DFT results

We ran rev-vdW-DF2 on GaAl3P4 in No. 156 and found that its theoretical smallest direct gap is 1.834 eV.
When YNbN2 in No. 194 (biaxially strained by +3% in the (0001) plane) is calculated with optB86b-vdW, the theoretical smallest direct gap is 0.360 eV.
We ran HSE06 on GaAl2P2As in No. 119 (uniaxial [110] strain of +3%) and found that its theoretical smallest direct gap is 2.350 eV.
When Au2GaAlO4 in Pmma is calculated with HSE06, the theoretical smallest direct gap is 1.492 eV.
When MgLuNO in P4/mmm is calculated with HSE06, the theoretical smallest direct gap is 2.131 eV.
We ran HSE06 on chalcopyrite zinc silicon nitride (biaxially strained by +1% in the (110) plane) and found that its theoretical smallest direct gap is 4.792 eV, its energy relative to the unstrained cell is 2.854 meV/atom and its mean in-plane stress, positive in tension is 4.416 GPa.
We ran r2SCAN+D3(BJ) on Au2GeTe3 in No. 36 (lattice parameters set to Au2SiTe3 values) and found that its theoretical smallest direct gap is 0.947 eV.
When SrCaS2 in No. 166 is calculated with DD-RSH-CAM, the theoretical smallest direct gap is 4.750 eV.
We ran HSE06 on Fe2GaV in Fm-3m (-2.25% biaxial strain in the (001) plane) and found that its theoretical smallest direct gap is 1.571 eV, its energy relative to the unstrained cell is 18.57 meV/atom and its mean in-plane stress, positive in tension is -12.06 GPa.
When Ca2SSe in No. 166 (under biaxial strain of +1.5% in the (0001) plane, other dimensions fixed) is calculated with r2SCANh, the theoretical smallest direct gap is 4.104 eV.
When PtSiS in No. 29 is calculated with r2SCAN0, the theoretical smallest direct gap is 3.136 eV.
When Sr2YAgS4 in No. 10 is calculated with LDA, the theoretical smallest direct gap is 1.345 eV.
We ran HSE06 on Ga2AlBP4 in P3m1 and found that its theoretical smallest direct gap is 1.398 eV.
We ran evGW0@r2SCAN on InAl3P4 in No. 115 (P = 2 GPa) and found that its theoretical smallest direct gap is 2.399 eV.
When YSc2InN4 in No. 99 is calculated with HSE06, the theoretical smallest direct gap is 1.454 eV.
We ran DD-PBE0 on NaAlBiH in No. 186 and found that its theoretical smallest direct gap is 1.431 eV.
We ran v2-sregTM on Ge4SSeTe2 in No. 166 and found that its theoretical smallest direct gap is 0.327 eV.
We ran LDA on indium vanadate in No. 30 and found that its theoretical smallest direct gap is 2.285 eV.
When MgZn2In2O6 in No. 160 (lattice parameters set to CdZn2In2O6 values) is calculated with r2SCANh, the theoretical smallest direct gap is 1.943 eV.
We ran HISS on NaAgAl2S4 in I-4 and found that its theoretical smallest direct gap is 4.462 eV.
We ran WC on wurtzite cadmium selenide (under biaxial strain of -1.5% in the (0001) plane, other dimensions fixed) and found that its theoretical smallest direct gap is 0.543 eV. In the lab, unstrained CdSe (hexagonal, P63mc) shows a band gap of 1.74 eV.
We ran DSH on CdHgZn2Te4 in No. 156 and found that its theoretical smallest direct gap is 1.392 eV.
When HfZrSnSe6 in No. 149 is calculated with B1WC, the theoretical smallest direct gap is 0.987 eV.
When LaInSe2 in No. 31 is calculated with LDA, the theoretical smallest direct gap is 1.112 eV.
When Ba4OSe3 in No. 166 is calculated with LDA, the theoretical smallest direct gap is 1.782 eV.
We ran HSE06 on CuHg2InS4 in No. 8 and found that its theoretical smallest direct gap is 0.744 eV.
When ScAlCO in No. 186 (uniaxial [1-100] strain of +1.6%, laterally clamped) is calculated with PBEsol, the theoretical smallest direct gap is 2.240 eV.
When SnGeO4 in No. 31 is calculated with DD-RSH-CAM, the theoretical smallest direct gap is 4.517 eV.
When Ag2Bi2S3Se in C2 is calculated with WC, the theoretical smallest direct gap is 0.416 eV.
When AlBPSb in P3m1 (+2% biaxial strain in the (0001) plane) is calculated with LDA, the theoretical smallest direct gap is 0.917 eV.
We ran evGW0@r2SCAN on Ga5P4Sb in No. 160 (P = 3 GPa) (remark: doubtful) and found that its theoretical smallest direct gap is 1.020 eV.
When CuSiAsS in No. 160 is calculated with HSE06, the theoretical smallest direct gap is 1.278 eV.